Simulation summary

Crystal, System, Theory, Remark, Bader charge of W (ground state) [e], "Bader charge of W (with the core hole, counting its charge) [e]", Range of the initial-state W 4f7/2 shifts over the like atoms (highest less lowest) [eV]
bare W(110), "surface W atom (bonded to 10 W, and to C of the adsorbate; level with the adsorbate-free surface's top heavy atom; one of 2 alike) beside intact adsorbed PhSH, coverage 0.88 per nm²", r²SCAN on r²SCAN+rVV10 geometries, "at best metastable, as a reacted form is lower", 0.13, -0.46, 0.06